Q: What does transition-state theory on r2SCAN+rVV10 give for the reaction SiH3CH3(g) → SiH2CH3* + H* (dissociative adsorption) at neighbouring atoms of two dimers in one row (bare Si and bare Si) on clean silicon (001) surface with a 2×1 reconstruction (A = 2.36 nm² per surface cell) (remark: this method missed its lab check on barriers; a state with two lone dangling bonds may have a lower, spin-polarized form)?
A: The log10 of the surface reaction rate constant in s⁻¹, starting from the adsorbed state, at 800 °C is 10.2 and the log10 of the surface reaction rate constant in s⁻¹, starting from the adsorbed state, at 1000 °C is 10.6.

Task: estimate the transition-state theory on RPBE//r2SCAN+rVV10 result for the etch step (*O)3SiH + HF(g) + HF(g) → (*O)3SiF + HF(g) + H2(g) (HF replacing H, with a second HF as the proton's relay) on α-cristobalite SiO2(101) with 4.9 Si-H per nm² (1.63 nm² cell) (remark: r2SCAN+rVV10 missed its lab check on barriers).
Answer: log10 k (k in s⁻¹, reaction from the adsorbed state, 25 °C) -11.9